Calculated properties

With r²SCAN, we obtain for a Zn atom (bonded to 4 O; 3.35 Å from the defect) at an O vacancy holding two H (charge +2; as one H on metal and a hydroxyl; the missing O was bonded to 1 In and 2 Ga; nearest metals Ga at 1.7 Å, In at 2.2 Å, Ga at 2.5 Å, Zn at 3.0 Å and Ga at 3.5 Å) in reduced-density amorphous InGaZnO$_4$ (ρ = 5.53 g cm⁻³) (remark: not checked against measurements; a learned potential made the glass; without the cell's charged background, about 0.2 eV higher per unit of positive charge; with the core hole its sign may differ) a Zn 1s binding energy shift in the initial-state approximation, relative to the Zn mean in the pristine film of -0.05 eV and a defect-induced initial-state shift in the Zn 1s binding energy of the same atom of -0.05 eV.
With optB88-vdW//rev-vdW-DF2, we obtain for CH$_3$CCHCCH$_3$* → CH$_3$CCH* + CH$_3$C* on Al/Ni-terminated NiAl(110) (remark: the same calculation in rev-vdW-DF2 missed its lab check) an energy barrier for the surface reaction from the adsorbed initial state of 0.88 eV.